First-principles data

crystal	symmetry	theory	result	measured
MoReSe4	P-6m2	PBE	density of states N(E) averaged over approximately EF ± 0.2 eV 0.678 states/eV per atom	-
YScO3	Pm-3m	GW (G₀W₀@LDA)	calculated energy gap 3.88 eV	YScO3 (amorphous): band gap = 6.0 eV (film)